We ran HSE06 ΔSCF on r²SCAN geometries on the complex formed by an interstitial F atom and Si-site vanadium in 4H-SiC (4H polytype, charge 0, on the Si site with 4 C at 1.89 to 1.90 Å, atom: V with 1 F at 1.90 Å and 4 C at 1.94 to 1.99 Å, part of the defect) (remark: such values missed their lab check, which had only other elements) and found that its core-level V 2p binding-energy shift relative to vanadium (V, not a vacancy) on Si's site at charge +1 is -0.29 eV.